With PET-OMat-S (machine-learned potential), we obtain for the zirconium titanium silicide ZrTiSi (#189) an elastic modulus C44 of 91.01 GPa, a Poisson's ratio (Voigt–Reuss–Hill average) of 0.268, an aggregate compressional wave velocity VP of 6.508 km/s, a speed of sound (shear waves, polycrystal) of 3.666 km/s and a Debye temperature from elastic wave velocities of 466.2 K.
Calculations on HfTiMnPt (P4mm) with PET-OMat-S (machine-learned potential) yield an elastic modulus C44 of 51.22 GPa, a Poisson's ratio (Voigt–Reuss–Hill average) of 0.350, an aggregate compressional wave velocity VP of 4.434 km/s, a speed of sound (shear waves, polycrystal) of 2.131 km/s and a Debye temperature from elastic wave velocities of 284.4 K.
With PET-OMAD-S (machine-learned potential), we obtain for CaRu2P2 (I4/mmm) an elastic modulus C44 of 72.54 GPa, a largest normal-mode wavenumber at the simulation cell's Brillouin-zone center of 408.8 cm-1, a Poisson's ratio (Voigt–Reuss–Hill average) of 0.212, an aggregate compressional wave velocity VP of 5.844 km/s, a speed of sound (shear waves, polycrystal) of 3.531 km/s and a Debye temperature from elastic wave velocities of 464.8 K.
Calculations on Al5PAs4 (I-4) with PET-OMAD-S (machine-learned potential) yield an elastic modulus C44 of 48.94 GPa, a Poisson's ratio (Voigt–Reuss–Hill average) of 0.275, a calculated Vickers hardness (empirical relation) of 5.592 GPa, an aggregate compressional wave velocity VP of 5.878 km/s, a speed of sound (shear waves, polycrystal) of 3.273 km/s and a Debye temperature from elastic wave velocities of 385.2 K.
With PET-OMat-S (machine-learned potential), we obtain for the hafnium cobalt nickel silicide HfCoNiSi3 (#160) an elastic modulus C44 of 43.18 GPa, a Poisson's ratio (Voigt–Reuss–Hill average) of 0.339, an aggregate compressional wave velocity VP of 5.532 km/s, a speed of sound (shear waves, polycrystal) of 2.729 km/s and a Debye temperature from elastic wave velocities of 373.2 K.
With PET-OMAD-S (machine-learned potential), we obtain for Al2CTe (I-42d) an elastic modulus C44 of 83.83 GPa, a Poisson's ratio (Voigt–Reuss–Hill average) of 0.254, an aggregate compressional wave velocity VP of 6.221 km/s, a speed of sound (shear waves, polycrystal) of 3.574 km/s and a Debye temperature from elastic wave velocities of 446.6 K.
Calculations on Ag2CdO4 (I41/a) with PET-OMat-S+D3(BJ) (machine-learned potential) yield an elastic modulus C44 of 40.01 GPa, a Poisson's ratio (Voigt–Reuss–Hill average) of 0.332, an aggregate compressional wave velocity VP of 4.763 km/s, a speed of sound (shear waves, polycrystal) of 2.388 km/s and a Debye temperature from elastic wave velocities of 343.2 K.
Calculations on V2SiO5 (I41/amd) with MACE-MPA-0 (machine-learned potential) yield an elastic modulus C44 of 47.39 GPa, a Poisson's ratio (Voigt–Reuss–Hill average) of 0.351, an aggregate compressional wave velocity VP of 8.024 km/s, a speed of sound (shear waves, polycrystal) of 3.840 km/s and a Debye temperature from elastic wave velocities of 567.5 K.